Simulation summary

a-Si3N4 with 4.3 NH2/nm² and 4.3 NH/nm², MoCl5 adsorbed on a full inhibitor layer of 1,2,4-triazole (bound by triazole + NH2* → C2H2N3* + NH3; 3.4 per nm²), less one molecule per cell,, in-plane cell area 1.16 nm², pressure of the gas 10 Pa
functional: transition-state theory on optB88-vdW//r2SCAN+rVV10
remark: not checked against measurements; one patch of a glass that a learned potential made; the slab has a lower form; with estimated vibrations
log10(equilibrium coverage) of the molecularly adsorbed species at 400 °C, as a fraction of sites and with reactions neglected: -1.8

native copper oxide modeled as Cu2O(100) with 5.6 bridging OH nm⁻², HfCl4 adsorbed on a full inhibitor layer of acetic acid (bound by AcOH + OH* → C2H3O2* + H2O; 5.6 per nm²), in-plane cell area 1.43 nm², pressure of the gas 10 Pa
functional: transition-state theory on HSE06-D3(BJ)//r2SCAN+rVV10
remark: not checked against measurements; with estimated vibrations
log10(equilibrium coverage) of the molecularly adsorbed species at 250 °C, as a fraction of sites and with reactions neglected: 0.0

a-HfO2 with a surface OH coverage of 6.7 per nm², isopropoxodimethylaluminium adsorbed, in-plane cell area 1.19 nm², pressure of the gas 10 Pa
functional: transition-state theory on ωB97M-V//r2SCAN+rVV10
remark: not checked against measurements; includes a rearrangement of the surface; one patch of a glass that a learned potential made
log10(equilibrium coverage) of the molecularly adsorbed species at 250 °C, as a fraction of sites and with reactions neglected: 0.0

clean Ru(0001) surface, (cyclopentadienyl)trimethoxohafnium adsorbed on a full inhibitor layer of acetic acid (bound by AcOH → C2H3O2* + ½ H2; 7.6 per nm²), in-plane cell area 1.57 nm², pressure of the gas 10 Pa
functional: transition-state theory on rev-vdW-DF2//r2SCAN+rVV10
remark: not checked against measurements; with estimated vibrations
log10(equilibrium coverage) of the molecularly adsorbed species at 250 °C, as a fraction of sites and with reactions neglected: -11.0

amorphous Al2O3 with 7.2 OH per nm², MoO2Cl2 adsorbed on a full inhibitor layer of CF3COOH (bound by CF3COOH + OH* → C2O2F3* + H2O; 3.6 per nm²), less one molecule per cell,, 1.11 nm² cell, gas at 10 Pa
functional: transition-state theory on rev-vdW-DF2//r2SCAN+rVV10
remark: not checked against measurements; one patch of a glass that a learned potential made; the slab has a lower form; with estimated vibrations
log10(equilibrium coverage) of the molecularly adsorbed species at 400 °C, as a fraction of sites and with reactions neglected: -7.6

clean Co(0001) surface, tetrakis(dimethylamido)hafnium adsorbed on a full inhibitor layer of (dimethylamino)trimethylsilane (bound by SiMe3(NMe2) → SiC5H14N* + ½ H2; 2.0 per nm²), less one molecule per cell,, in-plane cell area 1.47 nm², pressure of the gas 10 Pa
functional: transition-state theory on r2SCAN+rVV10
remark: not checked against measurements; with estimated vibrations
log10(equilibrium coverage) of the molecularly adsorbed species at 250 °C, as a fraction of sites and with reactions neglected: -5.0

bare Cu(111), tetrakis(tert-butoxo)hafnium adsorbed on a full inhibitor layer of acetylacetone (enol) (bound by Hacac → C5H7O2* + ½ H2; 2.7 per nm²), 1.48 nm² cell, gas at 10 Pa
functional: transition-state theory on r2SCAN+rVV10
remark: not checked against measurements; the inhibitors move aside, over an unknown barrier; with estimated vibrations
log10(equilibrium coverage) of the molecularly adsorbed species at 250 °C, as a fraction of sites and with reactions neglected: -10.6

clean Mo(110) surface, Mo(CO)6 adsorbed on a full inhibitor layer of benzotriazole (bound by benzotriazole → C6H5N3*; 2.0 per nm²), in-plane cell area 1.54 nm², pressure of the gas 10 Pa
functional: transition-state theory on optB88-vdW//r2SCAN+rVV10
remark: not checked against measurements; with estimated vibrations
log10(equilibrium coverage) of the molecularly adsorbed species at 250 °C, as a fraction of sites and with reactions neglected: -6.6